Calculated properties

(011)-oriented Zr36Ni11N12I surface (Pmm2), no spin; r²SCAN; surface energy 1.9 J/m²
Li2BeMo2Si3N8 (P63/mmc); r2SCAN+rVV10; net moment 0.0 μB per atom
Bi2SeS2 (C2/m), (100) surface; r2SCAN+D4; surface energy 0.2 J/m²
RbAgZrSeS2 (P21/m); DD-RSH-CAM with spin-orbit coupling; calculated band gap 1.5 eV
V (Im-3m), (321) surface; r²SCAN; surface energy 2.9 J/m² [measured: V (bcc, Im-3m): mean surface energy 2.5 J/m²]
Hf9V11Si10 (P4); r²SCAN; volume 16 Å³ per atom
CsSc2ThAsTe3 (P-3m1); r²SCAN; density 6.08 g/cm³; energy above competing phases 36 meV/atom; cohesive energy 4.49 eV/atom; states at Fermi level 0.35 per eV per atom
Pd9Se (P4/nmm); r2SCAN+rVV10 (remark: the magnetic order is undecided); net moment 0.2 μB per atom
Rh2FeGa (Fm-3m); r²SCAN; energy of formation -0.5 eV per atom
La2W2O9 (Pbcn); r²SCAN; energy of formation -2.9 eV per atom [measured: La2W2O9 (P-1): formation enthalpy -3707 kJ/mol]
RuTeSe (P213); DD-r2SCANH with spin-orbit coupling; calculated band gap 0.9 eV
CePa3C4 (P4/mmm); r2SCAN+rVV10; net moment 0.0 μB per atom
Mg3SiPo (R-3m); r2SCAN+rVV10; volume 26 Å³ per atom
(0001)-oriented Ru14B9 surface (P63/mmc); r²SCAN; surface energy 2.7 J/m²
InGa3Sb3As (Pmn21); r2SCAN+rVV10; energy of formation -0.2 eV per atom
InSbSe3 (Pnma); r2SCAN+rVV10; shear modulus 14 GPa; Young's modulus 37 GPa
NaBiO3 (sodium bismuthate(V)) (C2/m); r2SCAN+rVV10; density 6.28 g/cm³; energy above competing phases 46 meV/atom; cohesive energy 3.72 eV/atom [measured: NaBiO3 (R-3): density 6.5 g/cm³ (given as relative density)]
Cu2Ga2Te3Se (C2); r2SCAN+rVV10; energy of formation -0.4 eV per atom
NiTcAsO7 (P-3), start: HSE06; G0W0@HSE06; band gap by G0W0 from HSE06 5.43 eV; least direct gap within one spin by G0W0 from HSE06 5.46 eV; splitting of the conduction edge between the spins by G0W0 from HSE06 0.00 eV; splitting of the valence edge between the spins by G0W0 from HSE06 0.00 eV
Sn4TeSe3 (Cmc21); HSE; calculated band gap 0.9 eV
MoSi2 (molybdenum disilicide) (Fddd); r²SCAN; energy of formation -0.4 eV per atom [measured: MoSi2 (I4/mmm): formation enthalpy -131.9 kJ/mol (298 K)]
Ca16Hf15TeO48 (P1); r²SCAN; energy of formation -3.5 eV per atom
Ho3CuGeS7 (P63); r²SCAN; density 5.86 g/cm³; energy above competing phases -6 meV/atom
LiScSiO4 (Pnma), (010) surface; r²SCAN; surface energy 1.1 J/m²